Calculated properties

* Al7P6As (space group Imm2), neutral Al-on-P antisite (site 2 of 3), 28-atom cell, from the pure elements: SCAN+rVV10 (remark: doubtful: it includes the strain energy of another functional's geometry) E_form 4.60 eV
* In2Ni2Ca (space group C2/m, No. 12): PET-OMat-S (machine-learned potential) ΔE_f -0.27 eV/atom
* LiTcF6 (space group Fm-3m), neutral Li vacancy, 32-atom cell: r²SCAN-L electronic density of states near the Fermi level (within about 0.4 eV) 1.009 states/eV per atom
* MnTa2F12 (space group P-1), sheet, 2 layers: SOGGA electron affinity χ 4.19 eV